DFT results

r²SCAN gives Ba2RhGa3 [P63/mmc, #194] a D(EF) of 0.61 per eV per atom.
r²SCAN predicts that CaRuCuSi2 [I-4m2, #119] has a formation enthalpy of -0.55 eV/atom.